First-principles data

We ran HSE06 on an O vacancy with added 2 H near the interface of amorphous Al2O3 on bixbyite In2O3(001) (2.4 Å into the bixbyite In2O3 from interface 1) (remark: one site in one model; one charge is only metastable; this method missed its lab check) and found that its position of the +2/0 defect level above the bixbyite In$_{2}$O$_{3}$ valence band maximum is 3.40 eV.